Computed values

* LaRuB$_{2}$ in Pnma, No. 62: PBE volume 13.7 Å^3/atom
* KNaRu$_{3}$As$_{3}$ in P4mm, No. 99: PBEsol net spin moment 0.00 Bohr magnetons per atom
* Lu$_{2}$NiIr (111) in Fm$\bar{3}$m, No. 225, NM calculation: r²SCAN workfunction 3.26 eV
* cation-first Al$_{3}$GaAs$_{4}$-on-GaAs heterojunction at a strain of −1.2%: PBEsol magnitude of the lattice strain in the barrier layer 1.40 %